Calculated properties

Ag13Ga5 (11-3) surface (Pm) by r2SCAN => r2SCAN energy change on adsorption of H2O without dissociation -0.34 eV
NiRh3Zn4 (110) surface (P4/mmm) by r2SCAN => r2SCAN energy change on adsorption of H2O without dissociation -0.41 eV
BiCuOTe (100) surface (P4/nmm) by r2SCAN => r2SCAN energy change on adsorption of H2O without dissociation -0.53 eV
Hf3Cu4Ge2 (P-62m), (11-21) surface by r2SCAN => r2SCAN energy change on adsorption of H2O without dissociation -1.20 eV
Hf4GaC2 (0001) surface (R-3m) by r2SCAN => r2SCAN energy change on adsorption of H2O without dissociation -0.82 eV
La4Co2Sn5 (20-1) surface (C2/m) by r2SCAN => r2SCAN energy change on adsorption of H2O without dissociation -0.95 eV
Co2Ni13 (2-10) surface (P-1) by r2SCAN => r2SCAN energy change on adsorption of H2O without dissociation -0.46 eV
HfZrIr (001) surface (Pnma) by r2SCAN => r2SCAN energy change on adsorption of H2O without dissociation -1.06 eV
HfRe2 (P63/mmc), (0001) surface by r2SCAN => r2SCAN energy change on adsorption of H2O without dissociation -1.27 eV
La5Te7 (P-1), (12-1) surface by r2SCAN => r2SCAN energy change on adsorption of H2O without dissociation -0.86 eV
Ba2In7Ge (112) surface (P-4m2) by r2SCAN => r2SCAN energy change on adsorption of H2O without dissociation -0.66 eV
In3Sn (001) surface (C2/m) by r2SCAN => r2SCAN energy change on adsorption of H2O without dissociation -0.13 eV
BaRuB (P4/nmm), (001) surface by r2SCAN => r2SCAN energy change on adsorption of H2O without dissociation -0.66 eV
Ti3MoRh (010) surface (Cmcm) by r2SCAN => r2SCAN energy change on adsorption of H2O without dissociation -0.83 eV
CuAg (P4/nmm), (001) surface by r2SCAN => r2SCAN energy change on adsorption of H2O without dissociation -0.26 eV
Heusler AgAuZn2 (110) surface by r2SCAN => r2SCAN energy change on adsorption of H2O without dissociation -0.32 eV
La3Pt4In7 (C2/m), (001) surface by r2SCAN => r2SCAN energy change on adsorption of H2O without dissociation -0.96 eV
FeCo3Ni3 (0001) surface (P63/m) by r2SCAN => r2SCAN energy change on adsorption of H2O without dissociation -0.49 eV
Zr5ZnPb3 (0001) surface (P63/mcm) by r2SCAN => r2SCAN energy change on adsorption of H2O without dissociation -0.97 eV
ZrMnGe (101) surface (Pnma) by r2SCAN => r2SCAN energy change on adsorption of H2O without dissociation -1.01 eV
SrGaSn (10-14) surface (P63/mmc) by r2SCAN => r2SCAN energy change on adsorption of H2O without dissociation -0.79 eV
Cu6TiVSe8 (100) surface (F-43m) by r2SCAN => r2SCAN energy change on adsorption of H2O without dissociation -0.95 eV
V2AlN (10-10) surface (P63/mmc) by r2SCAN => r2SCAN energy change on adsorption of H2O without dissociation -0.68 eV
Hf6FePb2 (0001) surface (P-62m) by r2SCAN => r2SCAN energy change on adsorption of H2O without dissociation -1.13 eV